Simulation summary

stranskiite (CuZn₂(AsO₄)₂) was studied in HSE06, where its theoretical minimum direct band gap equals 4.09 eV.

SrCaCuO3 [C2/m] was studied in r²SCAN, where its theoretical minimum direct band gap equals 1.22 eV.